Computed values

YbGa4 (C2/m) was studied in r²SCAN, where its mean Yb Bader volume equals 17.9 Å³ and its mean Ga Bader volume equals 19.7 Å³. Within r²SCAN, Ba2Au3Ga4Si (P-4m2) is found to have a mean Ba Bader volume of 25.3 Å³, a mean Au Bader volume of 27.1 Å³, a mean Ga Bader volume of 17.6 Å³ and a mean Si Bader volume of 22.6 Å³. Within r²SCAN+rVV10, C10H9ClN2O4 (Pc) is found to have a mean C Bader volume of 10.1 Å³, a mean H Bader volume of 5.5 Å³, a mean O Bader volume of 17.1 Å³, a mean N Bader volume of 14.2 Å³ and a mean Cl Bader volume of 5.5 Å³. Within r²SCAN, SrMgIrO6 (P312) is found to have a mean Sr Bader volume of 17.7 Å³, a mean Mg Bader volume of 4.5 Å³, a mean Ir Bader volume of 9.6 Å³ and a mean O Bader volume of 15.4 Å³. vanadium monoboride (Pnma) was studied in r²SCAN, where its mean V Bader volume equals 8.9 Å³ and its mean B Bader volume equals 9.1 Å³. LaLuNi2Si4 (Amm2) was studied in r²SCAN, where its mean La Bader volume equals 19.9 Å³, its mean Lu Bader volume equals 14.7 Å³, its mean Ni Bader volume equals 14.8 Å³ and its mean Si Bader volume equals 17.4 Å³. Pt3Sb2S2 (I213) was studied in r²SCAN, where its mean Pt Bader volume equals 20.3 Å³, its mean Sb Bader volume equals 21.6 Å³ and its mean S Bader volume equals 20.0 Å³. Within r²SCAN, K2Mg5Sn3 (I4/mmm) is found to have a mean K Bader volume of 25.9 Å³, a mean Mg Bader volume of 8.6 Å³ and a mean Sn Bader volume of 64.5 Å³. CsLu2F7 (Cmmm) was studied in r²SCAN, where its mean Cs Bader volume equals 34.3 Å³, its mean Lu Bader volume equals 11.5 Å³ and its mean F Bader volume equals 15.7 Å³. Rb2SnTe3 (P-1) was studied in r²SCAN+rVV10, where its mean Rb Bader volume equals 30.9 Å³, its mean Sn Bader volume equals 26.2 Å³ and its mean Te Bader volume equals 55.5 Å³. AgFeMo2O8 (C2/c) was studied in r²SCAN+U, where its mean Ag Bader volume equals 19.4 Å³, its mean Fe Bader volume equals 7.4 Å³, its mean Mo Bader volume equals 10.8 Å³ and its mean O Bader volume equals 15.9 Å³. Within r²SCAN, Ti4Pd3Cu2 (C2/m) is found to have a mean Ti Bader volume of 10.9 Å³, a mean Pd Bader volume of 19.6 Å³ and a mean Cu Bader volume of 15.3 Å³. Within r²SCAN+U, CeZrF7 (P2_1) is found to have a mean Ce Bader volume of 17.2 Å³, a mean Zr Bader volume of 9.9 Å³ and a mean F Bader volume of 16.5 Å³. C8H4ClF3N4 (P212121) was studied in r²SCAN+rVV10, where its mean C Bader volume equals 8.3 Å³, its mean H Bader volume equals 6.0 Å³, its mean N Bader volume equals 14.0 Å³, its mean Cl Bader volume equals 29.7 Å³ and its mean F Bader volume equals 15.1 Å³. K2AgMnBr6 (P2_1/c) was studied in r²SCAN+U+rVV10, where its mean K Bader volume equals 21.5 Å³, its mean Ag Bader volume equals 18.1 Å³, its mean Mn Bader volume equals 11.4 Å³ and its mean Br Bader volume equals 35.6 Å³. 2-MnP4 (P-1) was studied in r²SCAN, where its mean Mn Bader volume equals 9.9 Å³ and its mean P Bader volume equals 15.7 Å³. Within r²SCAN, HfTi2Ge (Cmcm) is found to have a mean Hf Bader volume of 16.5 Å³, a mean Ti Bader volume of 14.8 Å³ and a mean Ge Bader volume of 24.7 Å³. CaAu4Zn6 (P-6m2) was studied in r²SCAN, where its mean Ca Bader volume equals 14.5 Å³, its mean Au Bader volume equals 24.2 Å³ and its mean Zn Bader volume equals 14.0 Å³. Within r²SCAN, HfMn8Al3 (P3m1) is found to have a mean Hf Bader volume of 14.8 Å³, a mean Mn Bader volume of 14.7 Å³ and a mean Al Bader volume of 13.2 Å³. LiMgBeH5 (C2/c) was studied in r²SCAN, where its mean Li Bader volume equals 3.9 Å³, its mean Mg Bader volume equals 5.6 Å³, its mean Be Bader volume equals 2.1 Å³ and its mean H Bader volume equals 12.2 Å³. Within r²SCAN, Ca2Mg3Ag (P6_3/mmc) is found to have a mean Ca Bader volume of 17.5 Å³, a mean Mg Bader volume of 23.0 Å³ and a mean Ag Bader volume of 52.0 Å³. Within r²SCAN+rVV10, BaSrS2 (R-3m) is found to have a mean Ba Bader volume of 27.0 Å³, a mean Sr Bader volume of 19.4 Å³ and a mean S Bader volume of 36.5 Å³. Within r²SCAN, Ca2RhGe2 (P4/mbm) is found to have a mean Ca Bader volume of 13.7 Å³, a mean Rh Bader volume of 26.6 Å³ and a mean Ge Bader volume of 24.4 Å³. Sr8GaGe2 (C2/m) was studied in r²SCAN, where its mean Sr Bader volume equals 28.5 Å³, its mean Ga Bader volume equals 69.7 Å³ and its mean Ge Bader volume equals 57.5 Å³. Nb2RhIr3 (Cmmm) was studied in r²SCAN, where its mean Nb Bader volume equals 11.8 Å³, its mean Rh Bader volume equals 14.3 Å³ and its mean Ir Bader volume equals 17.6 Å³. Within r²SCAN, Ta3NbPt (P2_1/m) is found to have a mean Ta Bader volume of 16.5 Å³, a mean Nb Bader volume of 16.3 Å³ and a mean Pt Bader volume of 21.1 Å³. diyttrium carbide (P-3m1) was studied in r²SCAN+rVV10, where its mean Y Bader volume equals 23.6 Å³ and its mean C Bader volume equals 21.2 Å³. Within r²SCAN, L10 PtZn is found to have a mean Pt Bader volume of 18.2 Å³ and a mean Zn Bader volume of 10.1 Å³. Within r²SCAN, Hf2SiP3 (P-4m2) is found to have a mean Hf Bader volume of 12.5 Å³, a mean Si Bader volume of 14.8 Å³ and a mean P Bader volume of 19.5 Å³. Within r²SCAN, Sr3Ga2TaO9 (P-3m1) is found to have a mean Sr Bader volume of 15.7 Å³, a mean Ga Bader volume of 6.6 Å³, a mean Ta Bader volume of 8.6 Å³ and a mean O Bader volume of 12.6 Å³. Zr6InC (R-3) was studied in r²SCAN, where its mean Zr Bader volume equals 20.6 Å³, its mean In Bader volume equals 30.1 Å³ and its mean C Bader volume equals 14.9 Å³. Sc2RhAu6 (C2/m) was studied in r²SCAN, where its mean Sc Bader volume equals 10.0 Å³, its mean Rh Bader volume equals 17.7 Å³ and its mean Au Bader volume equals 19.8 Å³.